DFT results

A surface Cu atom (bonded to O, and to O of the adsorbate; 0.6 Å below the adsorbate-free surface's top heavy atom) beside intact adsorbed HCOOH on bare Cu2O(111) (coverage 0.81 per nm²) was studied in HSE06 ΔSCF on r2SCAN+rVV10 geometries (remark: its lab check passed, but had no case like this; another termination may be more stable; the surface is metastable, as it has a lower form; partly dissociated, with a bond stretched by over 18%; includes a rearrangement of the slab; less sure for a transition metal in a compound), where its core-level Cu 2p3/2 binding-energy shift (relative to the substrate's own line) equals 0.20 eV.